Simulation summary

Within rev-vdW-DF2, ordered W0.5Mo0.5S2 (P-6m2, no. 187) is found to have a mean atomic volume of 18 Å3/atom.

Within rev-vdW-DF2, SnPbSTe (R3m, no. 160) (external pressure of 6 GPa) is found to have a mean atomic volume of 26 Å3/atom.